{"compound": "Na5CuO2S", "space_group": "P4/mmm, #123", "system": "Ag at the Cu position, substitution level 1/4", "method": "MACE-MPA-0 (machine-learned potential)", "ΔE_sub [eV]": 0.7}
{"compound": "Co2AlSi2", "space_group": "P-3m1, #164", "system": "Li at the Al position, substitution level 1/6", "method": "MACE-MPA-0 (machine-learned potential)", "ΔE_sub [eV]": 1.0}
{"compound": "Sn3Ge4Si5", "space_group": "Pm, #6", "system": "P at the Ge position (next to 2 Ge and 2 Si), substitution level 1/8", "method": "PBEsol", "ΔE_sub [eV]": 0.4}
{"compound": "TaWS2Se2", "space_group": "Pm, #6", "system": "Br at the Se position (site 1 of 4), substitution level 1/8", "method": "MS1", "remark": "doubtful: it includes the strain energy of another functional's geometry", "ΔE_sub [eV]": 1.1}